Formula & Space group & System & Functional & V/N [Å³ per atom] \\
\hline
orthorhombic Co2 Ge3 Pt4 & Amm2 & +1% biaxial strain in the (001) plane & MACE-MPA-0 (machine-learned potential) & 14.6 \\